We ran rev-vdW-DF2 on a nanosheet of Sn2TiS6 [No. 162] (thickness 1 layer) and found that its formation enthalpy is -0.68 eV per atom. When Co2HfB2 [No. 139] is calculated with mBEEF (remark: doubtful: it includes the strain energy of another functional's geometry), the formation enthalpy is -0.64 eV per atom.